Computed values

Formula & Space group & Method & Bulk modulus [GPa] \\
\hline
orthorhombic Sr$_3$Ga$_2$Sn$_2$ & #71 & r2SCAN & 40 \\
tetragonal Mg$_7$Au$_2$Sn & #139 & r2SCAN & 56 \\
half-Heusler LiAlGe & - & r2SCAN & 62 \\
triclinic C$_7$H$_6$ClNS & #2 & r2SCAN+rVV10 & 13 \\
monoclinic Y$_5$Al$_4$ & #14 & r2SCAN & 59 \\
beta-magnesium arsenide & - & r2SCAN & 59 \\
Ag3SnTe4 & I-42m & r2SCAN+rVV10 & 47 \\
orthorhombic Mn$_3$Pd$_3$Pt$_2$ & #65 & r2SCAN & 167 \\
C19H16N2OS & P1 & r2SCAN+rVV10 & 12 \\
tetragonal ThCuPO & #129 & r2SCAN & 146 \\
cubic TaNiGa & #216 & r2SCAN & 183 \\
triclinic Li$_6$Nb$_2$O$_7$ & #2 & r2SCAN & 103 \\
Fe2Pd5Au2 & C2/m & r2SCAN & 171 \\
tetragonal Sc$_5$Co$_4$Rh & #123 & r2SCAN & 109 \\
orthorhombic Rh$_3$PtGe$_2$ & #26 & r2SCAN & 217 \\
rhombohedral La$_2$MgRuO$_6$ & #148 & r2SCAN & 167 \\
GdCuSn & P63mc & r2SCAN & 82 \\
tetragonal Ti$_5$Mn$_4$Ru & #123 & r2SCAN & 85 \\
orthorhombic CuMg$_{14}$ZnO$_{16}$ & #47 & r2SCAN & 169 \\
hexagonal GdPdHg & #189 & r2SCAN & 93 \\
monoclinic K$_2$Sn$_2$S$_5$ & #15 & r2SCAN+rVV10 & 31 \\
YCu2Sn & P63/mmc & r2SCAN & 94 \\
Zr2Ta2Ru & I4/mmm & r2SCAN & 162 \\
orthorhombic YSnBi & #63 & r2SCAN+rVV10 & 63 \\